Simulation summary

crystal	symmetry	functional	result
Zr₃Fe₂Si₃	Cmcm	DFT-r2SCAN	elastic constant (C44) 89.8 GPa; elastic constant (C55) 109 GPa; elastic constant (C66) 126 GPa
Ti10VBi5	I422	DFT-r2SCAN	elastic constant (C11) 184 GPa; elastic constant (C12) 75.3 GPa; elastic constant (C13) 45.1 GPa; elastic constant (C33) 162 GPa; elastic constant (C44) 38.4 GPa; elastic constant (C66) 71.6 GPa
SbAsSe₃	P2₁/m	r2SCAN+rVV10	elastic constant (C44) 7.3 GPa; elastic constant (C55) 12.0 GPa; elastic constant (C66) 9.4 GPa; elastic constant (C15) 6.2 GPa; elastic constant (C25) 1.9 GPa; elastic constant (C35) 0.2 GPa
Li₂CuSn₂	I4₁/amd	DFT-r2SCAN	elastic constant (C11) 104 GPa; elastic constant (C12) 19.8 GPa; elastic constant (C13) 39.4 GPa; elastic constant (C33) 80.5 GPa; elastic constant (C44) 40.8 GPa; elastic constant (C66) 23.3 GPa
SrNi₆As₂	P4/mmm	DFT-r2SCAN	elastic constant (C11) 207 GPa; elastic constant (C12) -1.3 GPa; elastic constant (C13) 80.9 GPa; elastic constant (C33) 99.2 GPa; elastic constant (C44) 45.7 GPa; elastic constant (C66) 2.4 GPa
Sr₂ZnAs	Amm2	r2SCAN+rVV10	elastic constant (C11) 70.7 GPa; elastic constant (C12) 26.9 GPa; elastic constant (C13) 25.4 GPa; elastic constant (C22) 76.5 GPa; elastic constant (C23) 20.4 GPa; elastic constant (C33) 73.5 GPa
La5Al2	Ibam	DFT-r2SCAN	elastic constant (C11) 52.7 GPa; elastic constant (C12) 38.1 GPa; elastic constant (C13) 23.0 GPa; elastic constant (C22) 48.2 GPa; elastic constant (C23) 25.0 GPa; elastic constant (C33) 76.4 GPa
C₂₄H₂₀Cd₂Cl₂N₁₂O₂	P1̄	r2SCAN+rVV10	elastic constant (C11) 20.5 GPa; elastic constant (C12) 8.0 GPa; elastic constant (C13) 8.2 GPa; elastic constant (C22) 24.6 GPa; elastic constant (C23) 9.7 GPa; elastic constant (C33) 18.9 GPa
Ca2NiSbO6	P-1	r2SCAN+U	elastic constant (C45) 3.6 GPa; elastic constant (C46) -2.2 GPa; elastic constant (C56) 3.0 GPa
Sc₂Hf₃TiN₆	C2/m	DFT-r2SCAN	elastic constant (C44) 204 GPa; elastic constant (C55) 173 GPa; elastic constant (C66) 172 GPa; elastic constant (C15) 11.8 GPa; elastic constant (C25) -6.4 GPa; elastic constant (C35) -3.3 GPa
Ca₂PdSn₃	Cm	DFT-r2SCAN	elastic constant (C11) 97.6 GPa; elastic constant (C12) 39.8 GPa; elastic constant (C13) 33.9 GPa; elastic constant (C22) 94.7 GPa; elastic constant (C23) 51.3 GPa; elastic constant (C33) 80.0 GPa
Na₄(SeO₄)₂·3H₂O	Fdd2	DFT-r2SCAN	elastic constant (C44) 25.5 GPa; elastic constant (C55) 18.6 GPa; elastic constant (C66) 20.5 GPa